[one-shot HSE06 on r2SCAN+rVV10 orbitals and geometries] T-phase (P42/nmc) Hf0.5Zr0.5O2 (110) film with 6 layers of metal ions and vacuum on both sides, Miller indices referred to a 3.6 × 3.6 × 5.2 Å cell, alternating Hf and Zr planes, 1 O replaced by NH per 26 Å² cell on each surface (remark: not checked against measurements; the bare film is only metastable; it may have no barrier to the lower form; only metastable): E(products) − E(reactants) per O replaced by NH when the bare slab reacts with NH3 and liberates H2O = 0.826 eV